DFT results

The (010) surface of SrH2PbO2Br2 (Cm) (4.0 Å film) was studied in PBEsol, where its calculated band gap equals 3.20 eV.
Within HSE06, cubic Na2PdH6 (Fm-3m, No. 225) is found to have an electron effective mass of 0.42 m_e.
Within rVV10, a free-standing 2D crystal of triclinic ReSTe (P-1, No. 2) (2 monolayers) is found to have an electron affinity of 4.26 eV.
monoclinic Bi3Sb2Se (C2/m, No. 12) was studied in r2SCAN, where its lattice constant a equals 7.733 Å, its lattice constant b equals 13.02 Å, its lattice constant c equals 4.518 Å, its density equals 8.502 g/cm³, its mean distance to the nearest neighbour equals 3.121 Å and its mean distance from Se to its 6 nearest neighbours equals 3.130 Å.
A neutral antimony monovacancy (V_Sb) (site 1 of 3) in rhombohedral Al4PSb3 (R3m, No. 160) (32-atom cell, μi = μi(pure element)) was studied in LAK (remark: doubtful: it includes the strain energy of another functional's geometry), where its formation energy equals 3.70 eV.
Within HSE06, a free-standing 2D crystal of HfZr2S3Se3 (remark: doubtful) is found to have an ionization potential of 6.47 eV.
Within PET-OMat-S (machine-learned potential), a neutral nickel monovacancy (V_Ni) (site 1 of 3) in monoclinic CoNi3Ge4 (Pm, No. 6) (32-atom cell, μi = μi(pure element)) is found to have a formation energy of 1.16 eV.
trigonal InAlAsSb(11-20) (P3m1, No. 156) (4.3 Å slab) was studied in PBEsol, where its calculated smallest direct gap equals 1.633 eV.
Within GFN1-xTB (tight binding), monoclinic Mo3WSe4S4 (Cm, No. 8) (remark: doubtful: it includes the strain energy of another functional's geometry) is found to have an energy of mixing from Mo3WS8 and Mo3WSe8 in the Imm2 structure of -21.31 meV/atom.
Within HSE06, mercury-site gold (Au_Hg) in tetragonal Li2HgSnTe4 (I-42m, No. 121) (sublattice concentration 1/4) (remark: doubtful: it includes the strain energy of another functional's geometry) is found to have a substitution energy of 1.26 eV.
Within PBEsol, rhombohedral Ni(0001) (R-3m, No. 166) (12.0 Å slab) is found to have a density of states within about 0.2 eV of the Fermi level of 1.829 states/eV per atom, a spin polarisation near the Fermi level of -81.57 % and a largest spin moment on one atom of 0.705 μB.
Within HSEsol, a free-standing 2D crystal of Ga4Te2SeS is found to have an electron affinity of 3.80 eV.